compound	system	theory	remark	passivation reaction energy (negative if exothermic) exchanging atoms with O2 molecules and H2 molecules (Fermi level at mid-gap of 4H-SiC) [eV]	passivation reaction energy (negative if exothermic) from H2O, releasing 1/2 H2 (Fermi level at mid-gap of 4H-SiC) [eV]
a Si dangling bond (backed by three O) with added OH near the interface of SiO2 on the polar faces of 4H-SiC	4.6 Å into the amorphous SiO2 from interface 1, the Si face, (0001), of 4H-SiC against SiO2	HSE06	one site in one model; the site was built around H, so may be tight; a lower structure may be missing; not checked against measurements	-4.98	-2.36